Computed values

Q: What does GGA-PBEsol give for V7Al in Cmmm (remark: doubtful)?
A: The ρ(300 K) is 94.8 μΩ·cm.

Q: What does GGA-PBEsol give for ZnPtSb in F-43m?
A: The ρ(300 K) is 12.1 μΩ·cm.

Task: estimate the GGA-PBEsol result for VGe in P213 (on the lattice of TaGe).
Answer: ρ(300 K) 55.3 μΩ·cm

Q: What does GGA-PBEsol give for Sc3C2 in P-3m1 (remark: doubtful)?
A: The ρ(300 K) is 77.3 μΩ·cm.

Q: What does r2SCAN meta-GGA give for RuNi4Al5 in P4/mmm?
A: The ρ(300 K) is 9.9 μΩ·cm.

As measured, TaSi2 (P6222) has a resistivity of 45.5 μΩ cm (298 K).
Task: estimate the GGA-PBEsol result for TaSi2 in Cmcm.
Answer: ρ(300 K) 37.6 μΩ·cm

Q: What does GGA-PBEsol give for Zr6PdSi2 in P-62m?
A: The ρ(300 K) is 68.4 μΩ·cm.

Task: estimate the r2SCAN meta-GGA result for Ru2Cu in R32.
Answer: ρ(300 K) 95.9 μΩ·cm

Q: What does GGA-PBEsol give for VW2N3 in Cm?
A: The ρ(300 K) is 15.2 μΩ·cm.

Q: What does GGA-PBEsol give for Ru4Zn2SnGe in P4/mmm (on the lattice of Ru4Zn2GaGe)?
A: The ρ(300 K) is 12.8 μΩ·cm.

Task: estimate the GGA-PBEsol result for trigonal BaSi2 in P-3m1 (+0.75% biaxial strain in the (0001) plane).
Answer: ρ(300 K) 28.2 μΩ·cm

Q: What does GGA-PBEsol give for KSrMg4 in F-43m?
A: The ρ(300 K) is 24.0 μΩ·cm.

Task: estimate the GGA-PBEsol result for Heusler LiIrGa2.
Answer: ρ(300 K) 17.2 μΩ·cm

Q: What does GGA-PBEsol give for Y3PSe2 in P-3m1 (on the lattice of Y3PS2)?
A: The ρ(300 K) is 15.9 μΩ·cm.

Q: What does r2SCAN meta-GGA give for Ti3Ir2ZnGa2Al in Amm2?
A: The ρ(300 K) is 95.6 μΩ·cm.

Q: What does GGA-PBEsol give for La2Y2Ge2O in I4/mmm?
A: The ρ(300 K) is 159.2 μΩ·cm.

Q: What does r2SCAN meta-GGA give for ZrTiN2 in P-6m2?
A: The ρ(300 K) is 20.6 μΩ·cm.

Q: What does r2SCAN meta-GGA give for Zr2CN in P4mm?
A: The ρ(300 K) is 18.2 μΩ·cm.

Q: What does r2SCAN meta-GGA give for Ba2Au2Zn in Immm (on the lattice of Ba2Rh2Zn)?
A: The ρ(300 K) is 42.4 μΩ·cm.

Q: What does GGA-PBEsol give for LaPtGe3 in I4mm?
A: The ρ(300 K) is 18.4 μΩ·cm.

Q: What does r2SCAN meta-GGA give for Hf2MoPt in Fm-3m?
A: The ρ(300 K) is 13.0 μΩ·cm.

Task: estimate the r2SCAN meta-GGA result for Ti2TaSn in Cmcm.
Answer: ρ(300 K) 59.5 μΩ·cm

Task: estimate the r2SCAN meta-GGA result for Zr4Mo in C2/m (on the lattice of Ta4Mo).
Answer: ρ(300 K) 54.8 μΩ·cm

Q: What does GGA-PBEsol give for NiCo2Si2 in P3m1 (on the lattice of NiCo2Ge2)?
A: The ρ(300 K) is 21.4 μΩ·cm.

In the lab, unstrained In (body-centered tetragonal, I4/mmm) shows a resistivity of 8 μΩ cm (273 K).
Task: estimate the r2SCAN meta-GGA result for body-centered tetragonal In (+1.6% uniaxial strain along [110], other dimensions held).
Answer: ρ(300 K) 11.8 μΩ·cm

Task: estimate the GGA-PBEsol result for Ba2Mg3Si in R-3m.
Answer: ρ(300 K) 53.8 μΩ·cm

As measured, NbN0.75 (alloy) has a resistivity of 109 μΩ cm (300 K).
Q: What does r2SCAN meta-GGA give for γ-Nb4N3 (remark: doubtful)?
A: The ρ(300 K) is 36.1 μΩ·cm.

Q: What does r2SCAN meta-GGA give for RbCu4S3 in P4/mmm (on the lattice of KCu4S3) (remark: doubtful)?
A: The ρ(300 K) is 69.1 μΩ·cm.

Task: estimate the GGA-PBEsol result for TiW2 in P-3m1.
Answer: ρ(300 K) 14.3 μΩ·cm

Task: estimate the GGA-PBEsol result for TaMo4 in I4/mmm.
Answer: ρ(300 K) 5.1 μΩ·cm

When unstrained Ta (Im-3m) is measured, the resistivity is 13.1 μΩ cm (293 K).
Task: estimate the GGA-PBEsol result for Ta in Im-3m (-1.5% biaxial strain in the (111) plane, other dimensions held).
Answer: ρ(300 K) 11.3 μΩ·cm

Q: What does GGA-PBEsol give for Ti2In in P63/mmc (remark: doubtful)?
A: The ρ(300 K) is 83.2 μΩ·cm.